zinc-blende SiC, point defect Au_i / DFT (r2SCAN) / nearest-neighbour distance d_NN of Au (neighbour: C), charge +1: 2.06 angstrom